Computed values

At the r2SCAN level, Ru at the coincidence-site-lattice interface Rh(111)/bcc Ta(110) (most stable site, solute coverage 1 per 0.75 nm², surface-cell ratio 6:5, rotation angle 19.5°, Ta strain -0.4% and -2.4%) (remark: an idealized interface, with no sites tried inside the Ta) shows a solute-to-nearest-Rh distance for the Ru solute of 2.64 Å, a Bader charge of solute Ru of 0.23 e and a Voronoi volume V<sub>V</sub> of solute Ru of 13.6 Å3.